We ran DFT (PBE) on In$_2$AlNSb$_2$ in C2/m and found that its volumetric mass density is 5.643 g cm⁻³, its nearest-neighbor distance averaged over all atoms is 2.349 Å, its lattice parameter along the a axis is 6.227 Å, its lattice parameter b is 6.053 Å, its cell parameter along the c axis is 16.21 Å and its β (conventional cell) is 97.85 deg. When ordered In$_{0.5}$Al$_{0.5}$Te in R$\bar{3}$m is calculated with DFT (PBE), the volumetric mass density is 5.646 g cm⁻³, the nearest-neighbor distance averaged over all atoms is 2.982 Å, the lattice parameter along the a axis is 4.162 Å, the cell parameter along the c axis is 23.35 Å and the mean bond length between the In site and its 6 nearest neighbours is 3.358 Å. We ran PBE+D3(BJ) on BiSbS$_2$ in P3m1 and found that its volumetric mass density is 6.409 g cm⁻³, its nearest-neighbor distance averaged over all atoms is 2.786 Å, its lattice parameter along the a axis is 4.037 Å, its cell parameter along the c axis is 21.75 Å and its d$_{avg}$ (S site to first-shell neighbours) is 2.926 Å. We ran DFT (PBEsol) on GaAlPSb in P3m1 and found that its volumetric mass density is 4.222 g cm⁻³, its nearest-neighbor distance averaged over all atoms is 2.450 Å, its lattice parameter along the a axis is 4.088 Å, its cell parameter along the c axis is 6.779 Å and its mean bond length between the P site and its 4 nearest neighbours is 2.440 Å. We ran DFT (PBEsol) on zinc-blende aluminium phosphide ((001) in-plane biaxial strain of -2%) and found that its volumetric mass density is 2.402 g cm⁻³, its nearest-neighbor distance averaged over all atoms is 2.353 Å, its shortest P–neighbor distance in the first coordination shell is 2.353 Å, its distance from P to its farthest first-shell neighbor is 2.353 Å and its lattice strain perpendicular to the (001) planes is 2.013 %. In the lab, unstrained AlP (F-43m) shows a density of 2.42 g/cm³. When Tl$_2$ZnSnS$_4$ in C2/m is calculated with DFT (PBE), the volumetric mass density is 6.181 g cm⁻³, the nearest-neighbor distance averaged over all atoms is 2.688 Å, the lattice parameter along the a axis is 15.84 Å, the lattice parameter b is 3.783 Å, the cell parameter along the c axis is 6.515 Å and the β (conventional cell) is 97.00 deg. We ran rev-vdW-DF2 on MoSnHfSe$_6$ in P3m1 and found that its volumetric mass density is 6.753 g cm⁻³, its nearest-neighbor distance averaged over all atoms is 2.653 Å, its lattice parameter along the a axis is 3.666 Å, its cell parameter along the c axis is 18.32 Å and its mean bond length between the Mo site and its 6 nearest neighbours is 2.607 Å. We ran DFT (PBEsol) on KNbF6 in P42/mcm and found that its volumetric mass density is 3.026 g cm⁻³, its nearest-neighbor distance averaged over all atoms is 1.993 Å, its lattice parameter along the a axis is 5.261 Å, its cell parameter along the c axis is 9.754 Å and its mean bond length between the Nb site and its 6 nearest neighbours is 1.905 Å.